First-principles data

At the r²SCAN+rVV10 level, monoclinic K₃TlPa₂Se₆ (potassium thallium protactinium selenide) in C2/m, no. 12 shows an electron mass (along b) of 6.0 m_e and an electron mass (at 14° from the normal to the ab plane) of 22 m_e.
According to r²SCAN+rVV10, C12H18F4O6 in P21212 has an electron mass (along a) of 2.6 m_e.
According to r2SCAN, triclinic CuGe₁₂Si₁₆P₃ in P1, no. 1 has an electron mass (along [011]) of 0.16 m_e, an electron mass (at 31° from a) of 0.58 m_e and an electron mass (at 11° from [1−11]) of 1.5 m_e.
At the r²SCAN+U+rVV10 level, Fe2RuI8 in C2/m shows an electron mass (along c) of 1.5 m_e.